Task: estimate the MACE-MPA-0 (machine-learned potential) result for a 2D sheet of ZrS2 (zirconium disulfide) (+4.8% in-plane uniaxial strain perpendicular to the shortest lattice vector, other dimensions fixed).
Answer: energy relative to the unstrained cell 18.36 meV/atom and uniaxial stress, positive in tension 2.979 N/m

Task: estimate the GFN1-xTB (tight binding) result for Al2GaP3 (I-4m2, #119) (ε_biax = +1% in the (100) plane).
Answer: energy relative to the unstrained cell 1.899 meV/atom and mean in-plane stress, positive in tension 1.387 GPa

Q: What does PBE give for wurtzite ZnTe (P63mc) (+2.4% biaxial strain in the (0001) plane)?
A: The energy relative to the unstrained cell is 9.211 meV/atom and the mean in-plane stress, positive in tension is 2.070 GPa.

Q: What does MACE-MPA-0 (machine-learned potential) give for a sheet of NbWSe4 (+1% biaxial strain in its plane)?
A: The energy relative to the unstrained cell is 2.890 meV/atom and the mean in-plane stress, positive in tension is 1.368 N/m.

Task: estimate the PBE result for cubic BTO (Pm-3m, #221) (ε_biax = +1.2% in the (001) plane).
Answer: energy relative to the unstrained cell 3.262 meV/atom and mean in-plane stress, positive in tension 3.459 GPa

Task: estimate the MACE-MPA-0 (machine-learned potential) result for FeSi-type ruthenium monosilicide (ε_biax = -2.25% in the (001) plane, all other strains zero).
Answer: energy relative to the unstrained cell 21.79 meV/atom and mean in-plane stress, positive in tension -13.00 GPa

Q: What does r2SCAN give for AlIn2As2Sb (Imm2, #44) (+2.4% [001] uniaxial strain)?
A: The energy relative to the unstrained cell is 2.853 meV/atom and the uniaxial stress, positive in tension is 1.366 GPa.

Task: estimate the PET-OMat-S (machine-learned potential) result for CdCsF2I (Pmmm, #47) (ε_biax = +1% in the (001) plane, all other strains zero).
Answer: energy relative to the unstrained cell 1.268 meV/atom and mean in-plane stress, positive in tension 0.714 GPa